{"formula": "bare Cu(111) versus 4H-SiC(0001), with one H on each top Si atom", "case": "initial uptake of tetrakis(ethylmethylamido)hafnium with no inhibitor, under 10 Pa of precursor", "xc": "transition-state theory on rev-vdW-DF2//r2SCAN+rVV10 (no better than guessing on published processes)", "remark": "this method missed its lab check on sticking probabilities; first steps on ideal surfaces, not a film's selectivity; this approach missed its lab check on selectivity; uptake on Cu(111) may be too high; uptake on H-terminated SiC may be too low", "lg of the Cu(111)/H-terminated SiC uptake rate ratio at 150 °C": 24.2, "lg of the Cu(111)/H-terminated SiC uptake rate ratio at 250 °C": 20.9, "lg of the Cu(111)/H-terminated SiC uptake rate ratio at 350 °C": 17.8}